reaction of H3O⁺(aq) with the low-k SiOCH model cluster Si(OSiH3)(OH)2-CH3 that hydrolyzes the Si–C bond, 3 extra explicit H2O, [etchant] = 1 M, dissociative mechanism / LC-ωPBE-D3(BJ)/SMD//B3LYP-D4 (remark: this method missed its lab check; no saddle was found, so a constrained structure stands in for it; in ωB97M-V/SMD it lies below a neighboring minimum, so is no barrier from that side; probably too high, as the hydronium must stay beside the bond) / Gibbs energy change from the separated reactants to transition state 2 (formation of the Si–O bond accompanied by hydrogen transfer) at 25 °C 164.0 kJ mol⁻¹